Simulation summary

## aqueous ligand substitution [B(OH)3] + H3PO4 → [B(H2PO4)(OH)2] + H2O, ligand, in any protonation state: phosphate
DLPNO-CCSD(T)/CBS//B3LYP-D4 plus ωB97M-V/SMD solvation with no outer waters results
remark: not checked against measurements, and ωB97M-V/SMD's mean absolute error on binding constants is 8.1 log units
log K value for the reaction at 25 °C: -2.3

## bare (110)-oriented molybdenum surface, ordered monolayer of the amine C6H7N (R-NH2 → RNH2*, R = phenyl), Γ = 4.09 molecules nm⁻², 2/cell
BEEF-vdW on rev-vdW-DF2 geometries results
remark: this kind of calculation missed its lab check; such changes were mostly too negative
WF shift vs. uncoated substrate: -1.73 eV